IrNiY3 (space group No. 12), 193Ir Mössbauer spectrum / r2SCAN / iridium quadrupole splitting Δ: 2.95 mm/s / EFG tensor eigenvalue Vzz for Ir: 18.4 ×10²¹ V/m² / ηQ(Ir): 0.48
La2Ni3AuSi4 (space group P-4m2), 197Au Mössbauer spectrum / r2SCAN / gold quadrupole splitting Δ: -0.82 mm/s / EFG tensor eigenvalue Vzz for Au: -7.70 ×10²¹ V/m² / ηQ(Au): 0.00
ZnAu4PdMg2 (space group No. 123), 197Au Mössbauer spectrum / r2SCAN / gold quadrupole splitting Δ: -0.95 mm/s / EFG tensor eigenvalue Vzz for Au: -8.43 ×10²¹ V/m² / ηQ(Au): 0.60
Al2AuAgTe4 (space group No. 82), 197Au Mössbauer spectrum / r²SCAN+rVV10 / gold quadrupole splitting Δ: 0.47 mm/s / EFG tensor eigenvalue Vzz for Au: 4.44 ×10²¹ V/m² / ηQ(Au): 0.00
SrNb2Ir2 (space group I4/mmm), 193Ir Mössbauer spectrum / r2SCAN / iridium quadrupole splitting Δ: -4.43 mm/s / EFG tensor eigenvalue Vzz for Ir: -28.7 ×10²¹ V/m² / ηQ(Ir): 0.00
IrPtCuS4 (space group No. 74), 193Ir Mössbauer spectrum / r2SCAN / iridium quadrupole splitting Δ: -1.93 mm/s / EFG tensor eigenvalue Vzz for Ir: -12.4 ×10²¹ V/m² / ηQ(Ir): 0.20
Ir4Dy5Si10 (space group No. 127), 193Ir Mössbauer spectrum / r2SCAN / iridium quadrupole splitting Δ: -1.28 mm/s / EFG tensor eigenvalue Vzz for Ir: -7.82 ×10²¹ V/m² / ηQ(Ir): 0.62
AuCu5Pd12 (space group No. 12), 197Au Mössbauer spectrum / r2SCAN / gold quadrupole splitting Δ: -0.50 mm/s / EFG tensor eigenvalue Vzz for Au: -4.63 ×10²¹ V/m² / ηQ(Au): 0.32
InIrBa (space group No. 12), 193Ir Mössbauer spectrum / r2SCAN / iridium quadrupole splitting Δ: 2.61 mm/s / EFG tensor eigenvalue Vzz for Ir: 16.6 ×10²¹ V/m² / ηQ(Ir): 0.35
BaAg2Au (space group R-3m), 197Au Mössbauer spectrum / r2SCAN / gold quadrupole splitting Δ: 2.82 mm/s / EFG tensor eigenvalue Vzz for Au: 26.6 ×10²¹ V/m² / ηQ(Au): 0.00
Zn2Au4Ag (space group No. 139), 197Au Mössbauer spectrum / r2SCAN / gold quadrupole splitting Δ: 2.20 mm/s / EFG tensor eigenvalue Vzz for Au: 19.5 ×10²¹ V/m² / ηQ(Au): 0.62
AlIr2Mg2 (space group No. 71), 193Ir Mössbauer spectrum / r2SCAN / iridium quadrupole splitting Δ: -6.50 mm/s / EFG tensor eigenvalue Vzz for Ir: -41.9 ×10²¹ V/m² / ηQ(Ir): 0.18
Ir4NdB4 (space group No. 86), 193Ir Mössbauer spectrum / r2SCAN / iridium quadrupole splitting Δ: -1.98 mm/s / EFG tensor eigenvalue Vzz for Ir: -11.6 ×10²¹ V/m² / ηQ(Ir): 0.84
AuMg2Ba8 (space group No. 12), 197Au Mössbauer spectrum / r2SCAN / gold quadrupole splitting Δ: -1.40 mm/s / EFG tensor eigenvalue Vzz for Au: -12.8 ×10²¹ V/m² / ηQ(Au): 0.42
Sr2AgAu (space group Pmc21), 197Au Mössbauer spectrum / r2SCAN / gold quadrupole splitting Δ: 1.47 mm/s / EFG tensor eigenvalue Vzz for Au: 13.2 ×10²¹ V/m² / ηQ(Au): 0.58
Ir2VTaCa (space group No. 119), 193Ir Mössbauer spectrum / r2SCAN / iridium quadrupole splitting Δ: -4.02 mm/s / EFG tensor eigenvalue Vzz for Ir: -26.0 ×10²¹ V/m² / ηQ(Ir): 0.00
IrFeBaP2 (space group No. 119), 193Ir Mössbauer spectrum / r2SCAN / iridium quadrupole splitting Δ: 2.46 mm/s / EFG tensor eigenvalue Vzz for Ir: 15.9 ×10²¹ V/m² / ηQ(Ir): 0.06
AuSc2Se (space group No. 63), 197Au Mössbauer spectrum / r2SCAN / gold quadrupole splitting Δ: -2.82 mm/s / EFG tensor eigenvalue Vzz for Au: -24.5 ×10²¹ V/m² / ηQ(Au): 0.73
InAuSr4 (space group No. 15), 197Au Mössbauer spectrum / r2SCAN / gold quadrupole splitting Δ: 1.57 mm/s / EFG tensor eigenvalue Vzz for Au: 14.6 ×10²¹ V/m² / ηQ(Au): 0.27
CsAu(N3)4 (space group C2/c), 197Au Mössbauer spectrum / r2SCAN / gold quadrupole splitting Δ: 1.77 mm/s / EFG tensor eigenvalue Vzz for Au: 16.6 ×10²¹ V/m² / ηQ(Au): 0.12
SnIrTi (space group No. 62), 193Ir Mössbauer spectrum / r2SCAN / iridium quadrupole splitting Δ: 1.77 mm/s / EFG tensor eigenvalue Vzz for Ir: 10.1 ×10²¹ V/m² / ηQ(Ir): 0.93
AuRhTa2 (space group No. 47), 197Au Mössbauer spectrum / r2SCAN / gold quadrupole splitting Δ: 2.18 mm/s / EFG tensor eigenvalue Vzz for Au: 17.9 ×10²¹ V/m² / ηQ(Au): 0.97
Sc6AuZn5 (space group Cmmm), 197Au Mössbauer spectrum / r2SCAN / gold quadrupole splitting Δ: 0.35 mm/s / EFG tensor eigenvalue Vzz for Au: 3.26 ×10²¹ V/m² / ηQ(Au): 0.01
AlAuBa2 (space group No. 160), 197Au Mössbauer spectrum / r²SCAN+rVV10 / gold quadrupole splitting Δ: 3.43 mm/s / EFG tensor eigenvalue Vzz for Au: 32.3 ×10²¹ V/m² / ηQ(Au): 0.00